1. lithium indium sulfide (LiInS₂) in No. 166: r2SCAN meta-GGA m_e* 0.48 m0
2. radium strontium oxide Ra₄SrO₅ in No. 87: DFT (PBEsol) (remark: doubtful) m_e* 0.51 m0
3. potassium lanthanum bismuth sulfide K₂LaBiS₄ in No. 10: HSE06 hybrid DFT (remark: doubtful) m_e* 0.41 m0
4. strontium bismuth tantalum oxide Sr₂BiTaO₆ in No. 12: HLE17 (remark: doubtful) m_e* 0.59 m0
5. KBa2SbO in P4/mmm: DFT (PBEsol) (remark: doubtful: the gap is so narrow that the bands may be inverted) m_e* 0.08 m0
6. LaBiO₂S in No. 156: DFT (PBEsol) m_e* 0.55 m0
7. barium platinum hydride BaPtH₄ in No. 71: r2SCAN meta-GGA m_e* 0.34 m0
8. barium magnesium telluride BaMgTe₂ in No. 62: TASK m_e* 0.48 m0